O interstitial in an amorphous In-Ga mixed oxide (In:Ga = 1:5 by moles of metal), averaged over sites | DD-PBE0 (remark: a learned potential made the glass; not checked against measurements; a lower hop is often missed) | lowest single-hop barrier (charge -2, the spare oxide ion moves on): 0.92 eV
an O vacancy in amorphous In-Nb oxide (In:Nb = 5:1), mean over sites | DFT-r2SCAN (remark: a learned potential made the glass; not checked against measurements) | lowest single-hop vacancy migration barrier, charge +2: 0.56 eV
interstitial O in amorphous InGaZnO4 (cooled at 3 K/ps), mean over sites | HSE06 (relaxed in HSE06) (remark: a learned potential made the glass; not checked against measurements; it may sooner change its charge at most sites; a lower hop is often missed) | lowest single-hop barrier (charge 0, the O-O bond passes to another pair of O): 1.33 eV
Cl on O's site in amorphous In-Ga-Zn oxide (In:Ga:Zn = 5:1:3), mean over sites | DFT-r2SCAN (remark: a learned potential made the glass; not checked against measurements; a lower hop is often missed; one hop doesn't show how mobile it is) | minimum migration barrier for a single Cl hop in the +1 charge state: 1.26 eV